Simulation summary

formula; case; theory; remark; result
polar orthorhombic (Pca21) Hf0.5Zr0.5O2 with Si on 6.25% of the cation sites; (111) film, -2% biaxial strain, Hf15Zr15Si2O64 SQS cell, single domain, axis 1 = long axis, axis 3 ∥ P (fluorite reference); r2SCAN+rVV10; not checked against measurements; "elastic constant C44 83 GPa; elastic constant C55 45 GPa; elastic constant C66 101 GPa"
amorphous indium gallium zinc oxide with an atomic ratio of In:Ga:Zn = 2:1:2; "In atom (neighbours O at 2.04, 2.07, 2.09, 2.13 and 2.39 Å; nearest metal Zn at 3.04 Å; 4.72 Å from the defect) at an O vacancy (charge +1; the missing O was bonded to 1 In and 2 Ga; nearest metals Ga at 1.6 Å, Ga at 2.0 Å, In at 2.5 Å, Zn at 3.4 Å and Zn at 3.5 Å)"; HSE06 on r2SCAN geometries; "a learned potential made the glass; the structure isn't a minimum in HSE06; it may ionize in a larger cell; this form is never the stable one in HSE06"; "s-channel spin population in the atom's projector augmented-wave sphere 0.001 electrons; on-site p spin magnetisation within the PAW radius 0.000 electrons; atomic d spin population ρ_d within the PAW radius 0.000 electrons"